Calculated properties

low-density amorphous structure of InGaZnO4 at 5.53 grams per cubic centimetre, O atom (neighbours In at 2.13 Å (which has 5 O), In at 2.17 Å (3 O), In at 2.24 Å (5 O), In at 2.62 Å (6 O); 2.59 Å from the defect) at an O vacancy holding one H (charge 0; as H on metal; the missing O was bonded to 2 In and 1 Zn; nearest metals Zn at 1.9 Å, In at 2.2 Å, In at 2.2 Å, In at 3.2 Å and Zn at 3.2 Å)
functional: HSE06 on r²SCAN geometries
remark: not checked against measurements; a learned potential made the glass; it may ionize in a larger cell; this form is never the stable one in HSE06
contact hyperfine parameter for O-17: -53.1 MHz
¹⁷O hyperfine principal value (smallest in magnitude): -42.2 MHz
intermediate-magnitude principal value of the ¹⁷O hyperfine tensor: -42.4 MHz
¹⁷O hyperfine coupling Azz (largest-magnitude principal value): -74.6 MHz

In-Ga-O in the amorphous phase (In:Ga at. ratio 1:5), O atom (neighbours Ga at 1.82 Å (which has 4 O), Ga at 1.87 Å (4 O), Ga at 1.91 Å (3 O); 2.91 Å from the defect) at an O vacancy (charge +1; the missing O was bonded to 4 Ga; nearest metals Ga at 1.9 Å, Ga at 2.1 Å, Ga at 2.4 Å, Ga at 2.4 Å and Ga at 3.2 Å)
functional: r2SCAN meta-GGA
remark: not checked against measurements; a learned potential made the glass; this form is never the stable one in HSE06
contact hyperfine parameter for O-17: -82.0 MHz
¹⁷O hyperfine principal value (smallest in magnitude): -72.0 MHz
intermediate-magnitude principal value of the ¹⁷O hyperfine tensor: -72.0 MHz
¹⁷O hyperfine coupling Azz (largest-magnitude principal value): -101 MHz

a-InGaZnO (In:Ga:Zn = 1:1:2), O atom (neighbours Zn at 1.89 Å (which has 3 O), Zn at 1.95 Å (4 O), In at 2.14 Å (5 O); 3.33 Å from the defect) at an O vacancy (charge +1; the missing O was bonded to 1 In, 1 Ga and 2 Zn; nearest metals Zn at 1.8 Å, Zn at 2.1 Å, In at 2.1 Å, Ga at 2.4 Å and Zn at 3.5 Å)
functional: LAK on r²SCAN geometries
remark: not checked against measurements; a learned potential made the glass; it may ionize in a larger cell; this form is never the stable one in HSE06
contact hyperfine parameter for O-17: -45.3 MHz
¹⁷O hyperfine principal value (smallest in magnitude): -36.2 MHz
intermediate-magnitude principal value of the ¹⁷O hyperfine tensor: -36.4 MHz
¹⁷O hyperfine coupling Azz (largest-magnitude principal value): -63.2 MHz

a-Ga2O3, O atom (neighbours Ga at 1.82 Å (which has 3 O), Ga at 1.87 Å (5 O), Ga at 1.89 Å (5 O); 3.2 Å from the defect) at an O vacancy (charge +1; the missing O was bonded to 3 Ga; nearest metals Ga at 1.8 Å, Ga at 1.9 Å, Ga at 2.2 Å, Ga at 3.4 Å and Ga at 3.5 Å)
functional: LAK on r²SCAN geometries
remark: not checked against measurements; a learned potential made the glass; this form is never the stable one in HSE06
contact hyperfine parameter for O-17: -49.6 MHz
¹⁷O hyperfine principal value (smallest in magnitude): -41.5 MHz
intermediate-magnitude principal value of the ¹⁷O hyperfine tensor: -41.6 MHz
¹⁷O hyperfine coupling Azz (largest-magnitude principal value): -65.6 MHz

amorphous In-Ga-Zn oxide (In:Ga:Zn = 5:1:3), O atom (neighbours In at 2.12 Å (which has 6 O), In at 2.12 Å (4 O), In at 2.14 Å (4 O), In at 2.23 Å (6 O); 2.61 Å from the defect) at an O vacancy (charge +1; the missing O was bonded to 4 In; nearest metals In at 2.0 Å, In at 2.3 Å, In at 2.4 Å, In at 2.6 Å and In at 3.7 Å)
functional: LAK on r²SCAN geometries
remark: not checked against measurements; a learned potential made the glass; it may ionize in a larger cell; this form is never the stable one in HSE06
contact hyperfine parameter for O-17: -69.9 MHz
¹⁷O hyperfine principal value (smallest in magnitude): -58.0 MHz
intermediate-magnitude principal value of the ¹⁷O hyperfine tensor: -58.3 MHz
¹⁷O hyperfine coupling Azz (largest-magnitude principal value): -93.3 MHz

amorphous In-Ga-Zn oxide (In:Ga:Zn = 1:3:2), O atom (neighbours Ga at 1.83 Å (which has 4 O), Zn at 1.93 Å (4 O), Zn at 1.96 Å (4 O); 2.37 Å from the defect) at interstitial H (charge 0; as H on metal; nearest metals Zn at 1.8 Å, Ga at 1.9 Å, Ga at 2.8 Å, Ga at 2.8 Å and Zn at 3.1 Å)
functional: HSE06 on r²SCAN geometries
remark: a learned potential made the glass; this form is never the stable one in HSE06
contact hyperfine parameter for O-17: -22.0 MHz
¹⁷O hyperfine principal value (smallest in magnitude): 17.0 MHz
intermediate-magnitude principal value of the ¹⁷O hyperfine tensor: 17.0 MHz
¹⁷O hyperfine coupling Azz (largest-magnitude principal value): -98.0 MHz

a-InGaZnO (In:Ga:Zn = 5:1:6), O atom (neighbours Zn at 1.92 Å (which has 4 O), In at 2.05 Å (6 O), Zn at 2.11 Å (4 O), In at 2.22 Å (6 O); 2.54 Å from the defect) at interstitial H (charge 0; as H on metal; nearest metals Zn at 1.7 Å, In at 2.3 Å, In at 2.5 Å, In at 3.1 Å and Zn at 3.2 Å)
functional: r2SCAN meta-GGA
remark: a learned potential made the glass; the structure isn't a minimum in HSE06; this form is never the stable one in HSE06
contact hyperfine parameter for O-17: -20.1 MHz
¹⁷O hyperfine principal value (smallest in magnitude): -3.1 MHz
intermediate-magnitude principal value of the ¹⁷O hyperfine tensor: -3.4 MHz
¹⁷O hyperfine coupling Azz (largest-magnitude principal value): -53.6 MHz

a-InGaZnO (In:Ga:Zn = 2:1:3), O atom (neighbours Ga at 1.86 Å (which has 3 O), Ga at 1.88 Å (4 O), In at 2.13 Å (5 O), In at 2.49 Å (5 O); 3.24 Å from the defect) at an O vacancy holding one H (charge 0; as H on metal; the missing O was bonded to 1 In and 3 Zn; nearest metals Zn at 1.9 Å, Zn at 2.2 Å, In at 2.2 Å, Zn at 2.4 Å and Zn at 3.2 Å)
functional: r2SCAN meta-GGA
remark: not checked against measurements; a learned potential made the glass; it may ionize in a larger cell; this form is never the stable one in HSE06
contact hyperfine parameter for O-17: -77.0 MHz
¹⁷O hyperfine principal value (smallest in magnitude): -68.4 MHz
intermediate-magnitude principal value of the ¹⁷O hyperfine tensor: -68.6 MHz
¹⁷O hyperfine coupling Azz (largest-magnitude principal value): -94.0 MHz

Ga-Zn-O in the amorphous phase (Ga:Zn at. ratio 1:1), O atom (neighbours Ga at 1.83 Å (which has 3 O), Ga at 1.85 Å (4 O), Zn at 1.91 Å (4 O); 2.95 Å from the defect) at an O vacancy (charge +1; the missing O was bonded to 1 Ga and 2 Zn; nearest metals Ga at 1.8 Å, Zn at 2.1 Å, Zn at 2.2 Å, Ga at 2.9 Å and Ga at 3.3 Å)
functional: HSE06 on r²SCAN geometries
remark: not checked against measurements; a learned potential made the glass; this form is never the stable one in HSE06
contact hyperfine parameter for O-17: -108 MHz
¹⁷O hyperfine principal value (smallest in magnitude): -98.0 MHz
intermediate-magnitude principal value of the ¹⁷O hyperfine tensor: -99.0 MHz
¹⁷O hyperfine coupling Azz (largest-magnitude principal value): -128 MHz

In-Ga-O in the amorphous phase (In:Ga at. ratio 3:1), O atom (neighbours Ga at 2.02 Å (which has 4 O), In at 2.16 Å (5 O), In at 2.22 Å (5 O), In at 2.26 Å (5 O); 2.65 Å from the defect) at an O vacancy (charge +1; the missing O was bonded to 4 In; nearest metals In at 2.2 Å, In at 2.3 Å, In at 2.3 Å, In at 2.4 Å and In at 3.6 Å)
functional: HSE06 on r²SCAN geometries
remark: not checked against measurements; a learned potential made the glass; it may ionize in a larger cell; this form is never the stable one in HSE06
contact hyperfine parameter for O-17: -69.1 MHz
¹⁷O hyperfine principal value (smallest in magnitude): -61.3 MHz
intermediate-magnitude principal value of the ¹⁷O hyperfine tensor: -62.5 MHz
¹⁷O hyperfine coupling Azz (largest-magnitude principal value): -83.6 MHz